compound & case & functional & remark & result \\
\hline
two-atom system of uncharged Ca and Xe in free space & lowest-energy spin-unrestricted solution found & scalar-relativistic ωB97M-V & unlike r2SCAN's & net number of unpaired spins (1.2 Å apart) 2; net number of unpaired spins (1.3 Å apart) 2 \\
an isolated pair of neutral Ne and Cl atoms & lowest electronic state found, spin-unrestricted & scalar-relativistic CCSD(T) & unlike r2SCAN's & net number of unpaired spins (0.15 Å apart) 1; net number of unpaired spins (0.2 Å apart) 1 \\
two-atom system of uncharged Si and Ta in free space & lowest-energy spin-unrestricted solution found & scalar-relativistic ωB97M-V & unlike r2SCAN's & net number of unpaired spins (1 Å apart) 1; net number of unpaired spins (1.4 Å apart) 1; net number of unpaired spins (1.5 Å apart) 1; net number of unpaired spins (1.6 Å apart) 1; net number of unpaired spins (1.8 Å apart) 1; net number of unpaired spins (2.2 Å apart) 1 \\
an isolated pair of neutral Cd and Hf atoms & lowest electronic state found, spin-unrestricted & scalar-relativistic r2SCAN & - & net number of unpaired spins (1.5 Å apart) 4; net number of unpaired spins (1.6 Å apart) 4; net number of unpaired spins (1.8 Å apart) 4; net number of unpaired spins (2 Å apart) 4; net number of unpaired spins (2.6 Å apart) 2; net number of unpaired spins (2.8 Å apart) 2 \\
an isolated pair of neutral V and La atoms & lowest electronic state found, spin-unrestricted & scalar-relativistic CCSD(T) & unlike r2SCAN's & net number of unpaired spins (1.3 Å apart) 2 \\
an isolated pair of neutral Pd and Te atoms & lowest electronic state found, spin-unrestricted & scalar-relativistic r2SCAN & spin-contaminated, so the true ground state's may differ & net number of unpaired spins (0.5 Å apart) 0.00 \\
two-atom system of uncharged F and Cr in free space & lowest-energy spin-unrestricted solution found & scalar-relativistic r2SCAN & - & net number of unpaired spins (0.4 Å apart) 1; net number of unpaired spins (0.45 Å apart) 1; net number of unpaired spins (0.5 Å apart) 1; net number of unpaired spins (0.6 Å apart) 1; net number of unpaired spins (0.7 Å apart) 1; net number of unpaired spins (0.8 Å apart) 1 \\
two-atom system of uncharged Cd and Sn in free space & lowest-energy spin-unrestricted solution found & scalar-relativistic PBE0 & unlike r2SCAN's & net number of unpaired spins (0.5 Å apart) 2 \\
two-atom system of uncharged Ne and V in free space & lowest-energy spin-unrestricted solution found & scalar-relativistic CCSD(T) & unlike r2SCAN's & net number of unpaired spins (2.2 Å apart) 3; net number of unpaired spins (2.4 Å apart) 3; net number of unpaired spins (2.6 Å apart) 3 \\
two-atom system of uncharged Nb and Ba in free space & lowest-energy spin-unrestricted solution found & scalar-relativistic CCSD(T) & unlike r2SCAN's & net number of unpaired spins (2.2 Å apart) 1 \\
two-atom system of uncharged C and I in free space & lowest-energy spin-unrestricted solution found & scalar-relativistic Hartree-Fock & unlike r2SCAN's & net number of unpaired spins (0.35 Å apart) 3; net number of unpaired spins (0.7 Å apart) 3; net number of unpaired spins (1.1 Å apart) 3 \\
an isolated pair of neutral K and Sr atoms & lowest electronic state found, spin-unrestricted & scalar-relativistic r2SCAN & - & net number of unpaired spins (0.25 Å apart) 1; net number of unpaired spins (0.3 Å apart) 1; net number of unpaired spins (0.35 Å apart) 1; net number of unpaired spins (0.4 Å apart) 1; net number of unpaired spins (0.45 Å apart) 1; net number of unpaired spins (0.5 Å apart) 1 \\